Calculated properties

Crystal	Case	Theory	Remark	Lowest formation energy of an interfacial Mo vacancy (against bulk Mo) [eV]
coincidence interface of Mo(110) with Ti(0001)	CSL-type match of 15:14 surface cells, in-plane rotation 0.4°, Ti strain 1.4% and -0.6%	r2SCAN	an idealized interface; the partner has distorted	1.74